Computed values

| crystal | symmetry | method | result |
|---|---|---|---|
| AgIn | P-6m2 | r²SCAN | E_form 0.0 eV atom⁻¹ |
| C14H20N6O8S2Zn | P-1 | r²SCAN+rVV10 | zinc 3d occupation number per atom 10; occupied Zn 3d band center relative to the valence band maximum -4.68 eV; carbon 2p occupation number per atom 2.5; occupied C 2p band center relative to the valence band maximum -5.70 eV; oxygen 2p occupation number per atom 4.8; occupied O 2p band center relative to the valence band maximum -5.12 eV |